Computed values

* surface reaction H2O2_ads → OOH_ads + H_ads on Rh(111) with 9.9 × 10¹⁴ cm⁻² of preadsorbed CO, supercell area of 1.01 nm²: optB88-vdW//rev-vdW-DF2 (remark: the same calculation in rev-vdW-DF2 missed its lab check on clean surfaces' barriers) energy barrier for the surface reaction from the adsorbed initial state 1.04 eV, saddle-point energy with respect to the gaseous reactant 0.29 eV
* HCOOH(ad) → HCOO(ad) + H(ad) on Cp/Ir(211) (Cp precoverage 1.6 × 10¹⁴ cm⁻²), supercell area of 1.82 nm²: optB88-vdW//rev-vdW-DF2 (remark: the same calculation in rev-vdW-DF2 missed its lab check on clean surfaces' barriers) energy barrier for the surface reaction from the adsorbed initial state 0.14 eV, transition-state energy relative to the separately adsorbed products 1.34 eV